DFT results

compound & space group & method & screened Coulomb repulsion μ \\
\hline
tetragonal Pd$_2$W & I4/mmm & a calculation of the electrons' pair interaction (RPA screening on LDA's bands) & 0.31 \\